Simulation summary

HISS run on interstitial O near the interface of amorphous Al2O3 on amorphous In3GaZn2O8, 5.0 Å into the amorphous Al2O3 from interface 2, bonded to 2 Al + 1 O at charge 0, bonded to 3 Al at charge -2 (remark: one site in one model; shallow levels aren't counted; its depth differs with its charge) finished: preferred charge state for a Fermi level at the valence band top of amorphous In₃GaZn₂O₈ = 0.00 e, thermodynamically stable charge state for EF at the a-In₃GaZn₂O₈ CBM = -2 e